We ran HSE06 on the MgZnGa(11$\bar{2}$0) surface (No. 187) (13.0 Å film) (remark: doubtful: it includes the strain energy of another functional's geometry) and found that its surface energy is 0.80 J/m2. We ran r2SCAN+rVV10 on the Sr$_4$PbSe$_5$(100) surface (No. 87) (9.8 Å film) and found that its surface energy is 0.63 J/m2. We ran MACE-MPA-0 (machine-learned potential) on the Pt$_4$Pd$_3$(100) surface (No. 71) (4.1 Å film) and found that its surface energy is 1.83 J/m2. We ran PBEsol on the AgF$_2$H(11$\bar{2}$0) surface (No. 166) (9.2 Å film) and found that its surface energy is 0.19 J/m2. We ran HSEsol on the BaAg$_2$Al$_2$(100) surface (No. 129) (4.6 Å film) (remark: doubtful: it includes the strain energy of another functional's geometry) and found that its surface energy is 0.80 J/m2. We ran r2SCAN+D3(BJ) on the NaCaP(110) surface (No. 216) (19.0 Å film) and found that its surface energy is 0.81 J/m2. When the VRh$_3$Ga$_2$(110) surface (No. 123) (8.0 Å film) is calculated with SevenNet-l3i5 (machine-learned potential), the surface energy is 1.59 J/m2. We ran HSE06 on the Sc$_2$Pt$_2$Ga(100) surface (No. 71) (8.5 Å film) (remark: doubtful: it includes the strain energy of another functional's geometry) and found that its surface energy is 1.64 J/m2. When the Ba$_2$CdAsBi(110) surface (No. 36) (13.7 Å film) is calculated with HISS (remark: doubtful: it includes the strain energy of another functional's geometry), the surface energy is 0.62 J/m2. We ran r2SCAN+D4 on the AgAl$_3$(100) surface (No. 129) (7.2 Å film) and found that its surface energy is 1.18 J/m2. When the (101) surface of CaAu4Ag2 (I4/mmm) (8.5 Å film) is calculated with PBEsol, the surface energy is 1.05 J/m2. When the Y$_2$Zr$_2$N$_3$(001) surface (No. 12) (11.1 Å film) is calculated with PBEsol, the surface energy is 1.87 J/m2. We ran OFR2 on the ordered Hg$_{0.2}$Zn$_{0.8}$S$_{0.6}$Te$_{0.4}$(11$\bar{2}$0) surface (No. 160) (6.1 Å film) (remark: doubtful: it includes the strain energy of another functional's geometry) and found that its surface energy is 0.31 J/m2. When the La$_4$YSe$_5$(110) surface (No. 139) (8.9 Å film) is calculated with vdW-DF2 (remark: doubtful: it includes the strain energy of another functional's geometry), the surface energy is 0.48 J/m2. When the ZrTa$_4$C$_5$(110) surface (No. 139) (9.0 Å film) is calculated with PET-OMAD-S (machine-learned potential), the surface energy is 1.61 J/m2. We ran MACE-MPA-0 (machine-learned potential) on the Fe$_2$Co$_2$Al(0001) surface (No. 166) (12.3 Å film) and found that its surface energy is 2.63 J/m2.